revTPSS run on Mg3Zn3Te5Se (P31m) (remark: doubtful: it includes the strain energy of another functional's geometry) finished: energy of mixing from MgZnTe2 and MgZnSe2 in the P3m1 structure = 23.93 meV/atom